First-principles data

compound	symmetry	case	theory	remark	formation energy [eV]
trigonal RuIrCo	#156	neutral V_Ir defect, 27-atom simulation cell, with respect to the elemental phases	DFT (LDA)	-	2.49
cubic CaF2	#225	neutral V_F defect, F-rich case, periodic cell with 48 atoms	SevenNet-0 (machine-learned potential)	-	6.09
W5MoN6	Pmm2	neutral N vacancy (site 3 of 4), 24-atom cell, from the pure elements	MACE-MPA-0 (machine-learned potential)	-	1.33
tetragonal Sn3Ge	#115	neutral V_Ge defect, (001) biaxial strain ε = -1.6%, 32-atom cell, Ge-rich limit	PET-MAD-S 1.6 (machine-learned potential)	-	1.59
MgO	Fm-3m	neutral Mg vacancy, 32-atom cell, Mg-rich	DFT (r2SCAN)	-	9.29
rhombohedral Si3Ge3N8	#146	neutral H_i defect, 28-atom simulation cell, with respect to the elemental phases	PBE+D3	doubtful: it includes the strain energy of another functional's geometry	2.56
cubic KInSn	#216	neutral Sn_In defect, 24-atom simulation cell, with respect to the elemental phases	DFT (PBE)	-	0.02
trigonal Bi6TeSe5	#156	neutral Se_Bi defect (site 1 of 6), 36-atom simulation cell, with respect to the elemental phases	DFT (LDA)	doubtful: it includes the strain energy of another functional's geometry	-0.31
monoclinic TiPt3SSe7	#6	neutral S_Pt defect (next to 2 S and 4 Se), 24-atom simulation cell, with respect to the elemental phases	r2SCAN+rVV10	doubtful: it includes the strain energy of another functional's geometry	2.40
trigonal LuPdIn	#157	neutral V_Pd defect (next to 6 In and 3 Lu), 27-atom simulation cell, with respect to the elemental phases	PET-OMAD-S (machine-learned potential)	-	1.29
monoclinic AlB5N6	#8	neutral V_N defect (site 6 of 6), 36-atom simulation cell, with respect to the elemental phases	rVV10	-	6.38
cubic FeAl2O4	#227	neutral Li_i defect, 28-atom simulation cell, with respect to the elemental phases	DFT (r2SCAN)	doubtful: it includes the strain energy of another functional's geometry	1.04
GaAl2InO6	R3	neutral Ga-on-In antisite, 40-atom cell, from the pure elements	DFT (PBEsol)	-	-0.83
trigonal Hf2S2SeTe	#156	neutral Te_i defect, 24-atom simulation cell, with respect to the elemental phases	r2SCAN+D3(BJ)	-	2.83
trigonal CdZn5S3Te3	#156	neutral Te_S defect (site 3 of 3), 36-atom simulation cell, with respect to the elemental phases	DFT (LDA)	-	0.76
beta-Si3N4	#176	neutral V_N defect (site 1 of 2), Si-rich case, periodic cell with 42 atoms	DFT (r2SCAN)	-	4.03
SnGeHf2O8	Cmm2	neutral O vacancy (site 3 of 4), 24-atom cell, from the pure elements	DFT (PBE)	-	4.04
Cu3Au-type PdAu3	-	neutral N_i defect, Au-rich case, periodic cell with 32 atoms	MACE-MPA-0 (machine-learned potential)	-	3.45
hexagonal Ti5Ge3	#193	neutral H_i defect, Ti-rich case, periodic cell with 32 atoms	DFT (LDA)	-	-0.89
Mg2TiGeO6	R3	neutral Ge-on-Mg antisite (site 1 of 2), 40-atom cell, from the pure elements	DFT (PBE)	-	4.64
orthorhombic AuCuO	#67	neutral V_Au defect, 24-atom simulation cell, with respect to the elemental phases	MACE-MPA-0 (machine-learned potential)	doubtful: it relaxed to a cell whose proportions differ from the given one's by over 8%	-0.33
rhombohedral SnGeSSe	#160	neutral V_Ge defect, 28-atom simulation cell, with respect to the elemental phases	PET-MAD-S 1.6 (machine-learned potential)	doubtful: it relaxed to a cell whose proportions differ from the given one's by over 8%	0.28
cubic YB6	#221	neutral B_i defect, Y-rich case, periodic cell with 28 atoms	PET-OMAD-S (machine-learned potential)	-	3.49
trigonal Ge3N4	#159	neutral H_i defect, N-rich case, periodic cell with 28 atoms	DFT (PBE)	-	1.58